DFT results

Calculations on Hf2TiCoV4Ge4 (Amm2) (at 15 GPa) with HSE06 yield a computed VBM–CBM gap of 0.00 eV.